We ran PBEsol on a neutral vacancy on the nitrogen sublattice (next to 5 Nb and 1 Ta) in TaNb$_{3}$N$_{4}$ in #25 (cell size N$_{atoms}$ = 32) and found that its mean radial shift ⟨Δr⟩ of the defect's first neighbours (negative if inward) is 0.011 angstrom and its maximum atomic displacement in the host lattice is 0.020 angstrom.